CdGe2SnTe2 in R3m, #160, two-dimensional structure, 1L nanosheet by PBE+D3(BJ) → formation enthalpy 0.10 eV/atom
beta-Ge3N4 in P63/m, #176 by revPBE+D3(BJ) → formation enthalpy -0.07 eV/atom; vs measured: Ge3N4 (phase not stated): formation enthalpy = -15.1 kcal/mol (298 K)
Hg2O4S in P2/c, #13 by MACE-MPA-0+D3(BJ) (machine-learned potential) → formation enthalpy -1.15 eV/atom; vs measured: formation enthalpy = -741.99 kJ/mol (298 K)
SbNbS4 in P-6m2 by r2SCAN+rVV10 → formation enthalpy -0.57 eV/atom
ordered AlP0.6Sb0.4 in Cm, #8 by r2SCAN → formation enthalpy -0.49 eV/atom
wurtzite-derived GeMgN2 by PET-OMat-S (machine-learned potential) → formation enthalpy -0.63 eV/atom
B2FeNi3 in Fmm2, #42 by PET-OMat-S (machine-learned potential) (remark: not the ground state) → formation enthalpy -0.25 eV/atom
BaAg2S2 in P-3m1 by PBE → formation enthalpy -0.88 eV/atom
ordered WSe1.5Te0.5 in Pmn21, #31 by LDA (remark: doubtful: it includes the strain energy of another functional's geometry) → formation enthalpy -0.44 eV/atom
BiNa2O4Sb in C2, #5 by r2SCAN (remark: doubtful: it includes the strain energy of another functional's geometry) → formation enthalpy -1.59 eV/atom
ordered Sn0.5Si0.5 in Pmma, #51 by PBE → formation enthalpy 0.16 eV/atom
LaNbO8ScTa in I-4, #82 by PBEsol → formation enthalpy -3.19 eV/atom
ordered Cu2Si0.5Ge0.5O4 in I-4m2, #119 by SevenNet-0 (machine-learned potential) → formation enthalpy -1.21 eV/atom
hexagonal La2O3 in P-3m1 by PBEsol → formation enthalpy -3.47 eV/atom; vs measured: formation enthalpy = -1790 kJ/mol (A-type hexagonal, 298 K)
ZrTiSe4 in P2/m by PET-OMAD-S (machine-learned potential) (remark: doubtful: it includes the strain energy of another functional's geometry) → formation enthalpy -1.23 eV/atom
monoclinic InSe in C2/m, sheet, 1 layer by PBE+D3 (remark: doubtful: it includes the strain energy of another functional's geometry) → formation enthalpy -0.38 eV/atom